Simulation summary

Within PBE0-D3(BJ), the gas-phase reaction Rh(iPr-amd)3 → Rh(iPr-amd)2 + iPr-amd (iPr-amd: N,N'-diisopropylacetamidinato) is found to have a shortest Rh-N distance to the leaving ligand in the reactant of 2.066 Å, a longest Rh-N distance to the leaving ligand in the reactant of 2.078 Å, a total Wiberg-Mayer bond order to the leaving ligand of 0.89, a Bader charge on the leaving ligand in the reactant of -0.40 e and an electronic dissociation energy to unrelaxed fragments of 426 kJ/mol.